First-principles data

Within PW91, the (11-20) surface of delafossite CuInO2 in R-3m (10.1 Å film) is found to have an ionization energy of 4.68 eV.
CuSrSb (11-20) in P63/mmc (6.7 Å film) was studied in PBEsol, where its ionization energy equals 3.85 eV.
Within PBE0@PBE, NaKTe (001) in Pnma (18.8 Å film) is found to have an ionization energy of 4.50 eV.
ordered Rb0.5K0.5Cl (11-20) in R-3m (6.8 Å film) was studied in PBE0@PBE, where its ionization energy equals 7.00 eV.